Computed values

We ran r²SCAN with spin–orbit coupling on Ca<sub>4</sub>N<sub>2</sub>ClF [R-3m] and found that its hole-band spin splitting is 0.00 meV, its linear spin-splitting coefficient for holes is 0.00 eV Å, its conduction band spin-splitting energy is 0.00 meV and its spin-splitting strength α in the conduction band is 0.00 eV Å.
When LiPbSeI [R3m] is calculated with r²SCAN with spin–orbit coupling, the hole-band spin splitting is 89 meV, the conduction band spin-splitting energy is 220 meV and the spin-splitting strength α in the conduction band is 1.7 eV Å.
We ran r²SCAN with spin–orbit coupling on C14H14Br2N6O [P-1] and found that its hole-band spin splitting is 0.00 meV, its linear spin-splitting coefficient for holes is 0.00 eV Å, its conduction band spin-splitting energy is 0.00 meV and its spin-splitting strength α in the conduction band is 0.00 eV Å.
We ran r²SCAN with spin–orbit coupling on C<sub>26</sub>H<sub>20</sub>N<sub>6</sub> [P-1] and found that its hole-band spin splitting is 0.00 meV, its linear spin-splitting coefficient for holes is 0.00 eV Å, its conduction band spin-splitting energy is 0.00 meV and its spin-splitting strength α in the conduction band is 0.00 eV Å.
We ran r²SCAN with spin–orbit coupling on perovskite ScRhO<sub>3</sub> and found that its hole-band spin splitting is 0.00 meV, its linear spin-splitting coefficient for holes is 0.00 eV Å, its conduction band spin-splitting energy is 0.00 meV and its spin-splitting strength α in the conduction band is 0.00 eV Å.
We ran r²SCAN with spin–orbit coupling on Na<sub>2</sub>Ga<sub>2</sub>Te<sub>3</sub> [C2/m] and found that its hole-band spin splitting is 0.00 meV, its linear spin-splitting coefficient for holes is 0.00 eV Å, its conduction band spin-splitting energy is 0.00 meV and its spin-splitting strength α in the conduction band is 0.00 eV Å.
When 2H-NaTaS<sub>2</sub> is calculated with r²SCAN with spin–orbit coupling, the hole-band spin splitting is 0.00 meV, the linear spin-splitting coefficient for holes is 0.00 eV Å, the conduction band spin-splitting energy is 0.00 meV and the spin-splitting strength α in the conduction band is 0.00 eV Å.
We ran r²SCAN with spin–orbit coupling on Cs<sub>3</sub>TlW<sub>2</sub>S<sub>8</sub> [P-3m1] and found that its hole-band spin splitting is 0.00 meV, its linear spin-splitting coefficient for holes is 0.00 eV Å, its conduction band spin-splitting energy is 0.00 meV and its spin-splitting strength α in the conduction band is 0.00 eV Å.
We ran r²SCAN with spin–orbit coupling on Na<sub>2</sub>Ga<sub>2</sub>TeSe<sub>3</sub> [C2] and found that its hole-band spin splitting is 14 meV, its linear spin-splitting coefficient for holes is 0.27 eV Å, its conduction band spin-splitting energy is 0.00 meV and its spin-splitting strength α in the conduction band is 0.16 eV Å.
When TiO(SO4) [C2/c] is calculated with r²SCAN with spin–orbit coupling, the hole-band spin splitting is 0.00 meV, the linear spin-splitting coefficient for holes is 0.00 eV Å, the conduction band spin-splitting energy is 0.00 meV and the spin-splitting strength α in the conduction band is 0.00 eV Å.
We ran r²SCAN with spin–orbit coupling on Zn<sub>2</sub>TeSe [Cm] and found that its hole-band spin splitting is 0.00 meV, its linear spin-splitting coefficient for holes is 0.06 eV Å, its conduction band spin-splitting energy is 0.00 meV and its spin-splitting strength α in the conduction band is 0.08 eV Å.
When Li<sub>7</sub>VAs<sub>4</sub> [C2/c] is calculated with r²SCAN with spin–orbit coupling, the hole-band spin splitting is 0.00 meV, the linear spin-splitting coefficient for holes is 0.00 eV Å, the conduction band spin-splitting energy is 0.00 meV and the spin-splitting strength α in the conduction band is 0.00 eV Å.